First-principles data

Within r2SCAN+rVV10, ordered Hg₀.₅Cd₀.₅Te (R3m) is found to have a formation energy of -0.34 eV/atom.
Within r2SCAN, MgPtO2(OH)2 (C2/m) is found to have a compression modulus of 110 GPa.
Within r2SCAN, the neutral point defect V_Ba in Au14 Ba13 Bi14 (P3̄) is found to have a net moment change per monovacancy (ΔM_vac) of 0.00 Bohr magnetons.
Within r2SCAN, Sr2NiNbO6 (I4/m) is found to have a crystal density of 5.86 g/cm^3, an energy relative to the most stable decomposition products of 5 meV atom⁻¹ and an E_coh per atom of 5.86 eV/atom.
ordered K₀.₅Na₀.₅H₂N₃O₉ (P1) was studied in r2SCAN+rVV10, where its modulus of rigidity equals 7 GPa and its Young modulus equals 19 GPa.
The (10-10) surface of Pd8InB (P-3m1) was studied in PBEsol, where its surface energy σ equals 1.72 J m-2.
Au1 N1 Nb1 Ta1(010) (Cmcm) was studied in r2SCAN, where its work function Φ equals 4.75 eV.
Al3 Lu1 Ni2(112̄0) (P6/mmm) (no spin) was studied in r2SCAN, where its surface energy σ equals 1.75 J m-2.